Simulation summary

At the PBE+D3(BJ) level, a two-dimensional crystal of SnBeS2 in Cm (3-layer) shows a mean nearest-neighbor separation of 2.207 Å, a geometric thickness (center to center of the outermost atoms) of 11.74 Å and a mean interlayer distance of 4.460 Å. According to DFT (LDA), the (100) surface of orthorhombic MgGeN2 in Pna21 (13.7 Å film) has a mean nearest-neighbor separation of 1.862 Å, a film thickness (nucleus to nucleus) of 11.99 Å and a smallest interatomic separation of 1.745 Å. According to DFT-PBEsol, the (001) surface of Cs2O in Pnnm (6.3 Å film) has a mean nearest-neighbor separation of 2.698 Å, a film thickness (nucleus to nucleus) of 4.576 Å and a smallest interatomic separation of 2.644 Å. According to DFT-PBEsol, the (11-20) face of In5P2As3 in R3m (6.4 Å thick film) has a mean nearest-neighbor separation of 2.571 Å, a film thickness (nucleus to nucleus) of 4.838 Å and a smallest interatomic separation of 2.515 Å. At the DFT-PBEsol level, the (110) face of zinc blende ZnS (7.6 Å thick film) shows a mean nearest-neighbor separation of 2.265 Å, a film thickness (nucleus to nucleus) of 6.006 Å and a smallest interatomic separation of 2.249 Å. According to PBE+D3(BJ), a sheet of Ta2Nb2SSe7 in Cm (1 layer) has a mean nearest-neighbor separation of 2.551 Å, a geometric thickness (center to center of the outermost atoms) of 3.380 Å, a lattice constant a of 6.851 Å and a length of lattice vector b of 11.87 Å. At the DFT-PBEsol level, the (11-20) face of CdSiAs2 in R3m (8.2 Å thick film) shows a mean nearest-neighbor separation of 2.388 Å, a film thickness (nucleus to nucleus) of 7.472 Å and a smallest interatomic separation of 2.266 Å. At the DFT-PBE level, the (11-20) surface of hexagonal WO3 in P6/mmm (12.4 Å film) shows a mean nearest-neighbor separation of 1.820 Å, a film thickness (nucleus to nucleus) of 11.44 Å and a smallest interatomic separation of 1.700 Å. According to DFT-PBEsol, the (010) face of CoNi2Al3 in P2_1/m (6.0 Å thick film) has a mean nearest-neighbor separation of 2.419 Å, a film thickness (nucleus to nucleus) of 4.284 Å and a smallest interatomic separation of 2.368 Å. At the DFT-PBEsol level, the (11-20) face of InAlN2 in P3m1 (5.0 Å thick film) shows a mean nearest-neighbor separation of 1.934 Å, a film thickness (nucleus to nucleus) of 3.762 Å and a smallest interatomic separation of 1.793 Å. At the DFT-PBE level, the (111) surface of Ag in Fm-3m (7.2 Å film) shows a mean nearest-neighbor separation of 2.918 Å, a film thickness (nucleus to nucleus) of 4.754 Å and a smallest interatomic separation of 2.918 Å. According to DFT-PBEsol, a (10-10) thin film of GaSb (ca. 11 Å thick, outermost antimony exchanged for arsenic) has a mean nearest-neighbor separation of 2.536 Å, a geometric thickness (center to center of the outermost atoms) of 8.758 Å and a substituent–host nearest-neighbor distance in the film of 2.378 Å.